Within r²SCAN, monoclinic In3Ga2As3PSb [Cm] is found to have a mixing energy relative to In3Ga2P4Sb and In3Ga2As4Sb in the R3m structure of 9.390 meV atom⁻¹.

A neutral titanium-on-cobalt antisite in tetragonal Ti2Co [I4/mcm] (24-atom cell) was studied in r²SCAN, where its mean outward NN displacement Δr around the defect equals 0.096 Å and its maximum host-atom displacement Δr_max equals 0.110 Å.

A neutral indium monovacancy in monoclinic Au6In2Sn [C2/m] (27-atom cell) was studied in HSE, where its density of states N(E) averaged over approximately E_F ± 0.4 eV equals 0.265 states/eV per atom.

tetragonal HfZr2TiSi4O16 [P-4m2] was studied in HSE, where its mass density equals 5.104 g/cc, its average distance from each atom to its closest neighbor equals 1.699 Å, its a-axis lattice constant equals 6.528 Å, its cell parameter along the c axis equals 5.932 Å, its average nearest-neighbor distance around Ti (CN = 8) equals 2.131 Å and its average nearest-neighbor distance around Hf (CN = 8) equals 2.168 Å.

monoclinic CdHgMg4S4Se2 [Pm] was studied in r²SCAN, where its K_0 equals 56 GPa.

Titanium replacing scandium in CrB-type scandium monosilicide (1 in 14) was studied in r²SCAN, where its density of states N(E) averaged over approximately E_F ± 0.4 eV equals 0.490 states/eV per atom.

RbMgSb [P4/nmm] was studied in HSE, where its electron effective mass equals 0.28 m_e.

Ru substituting for Ge in D019 Fe3Ge [P63/mmc] (1 in 6) was studied in GGA-PBEsol (remark: doubtful), where its ΔE_sub equals 1.33 eV.

Within GGA-PBEsol, a neutral Ni vacancy (site 2 of 5) in CrNi14Cu [P4/mmm] (32-atom cell) is found to have a density of states N(E) averaged over approximately E_F ± 0.4 eV of 1.481 states/eV per atom, a spin polarisation near the Fermi level of -31.73 %, a total magnetic moment per cell of 14.92 μB and a maximum atom-resolved spin moment of 1.032 μB.

Within r²SCAN, the tetragonal HfPt2Au(110) surface [P4/mmm] (9.7 Å film) is found to have a vacuum work function of 4.79 eV.

Within PET-OMat-S (machine-learned potential), a neutral magnesium-on-bismuth antisite in rhombohedral Mg2Pd4AuBi [R-3m] (32-atom cell, from the pure elements) is found to have a ΔE_f of -0.99 eV.

Within HSE, neutral interstitial oxygen in tetragonal Hf4FePt [P4/mcc] (24-atom cell, from the pure elements) (remark: doubtful: it includes the strain energy of another functional's geometry) is found to have a ΔE_f of -4.38 eV.